* reaction Ru(chd)(CO)3* → Ru(chd)(CO)2* + CO* on Ru(10-15) precovered with 5.9 NH per nm², 1.69 nm² cell, chd: 1,3-cyclohexadiene: rev-vdW-DF2 (remark: this method missed its lab check on clean surfaces' barriers; the layer rearranges into a higher form than its reference, and a lower one may exist; an adsorbed state may be short-lived; the search may have missed a lower arrangement of the layer) ETS − EIS, with the adsorbed reactant as initial state 0.20 eV
* the reaction CHC(O)CC(O)O* → CHC(O)CCO* + O* on Ir(100): optB88-vdW//rev-vdW-DF2 (remark: the same calculation in rev-vdW-DF2 missed its lab check) ETS − EIS, with the adsorbed reactant as initial state 0.59 eV